Simulation summary

formula	method	computed min. direct gap (G0W0, incl. SOC) [eV]	computed E_g,dir − E_g (G0W0+SOC) [eV]
tetragonal Ru2Ge3	G0W0@r2SCAN (with r2SCAN's spin-orbit coupling added)	0.80	0.00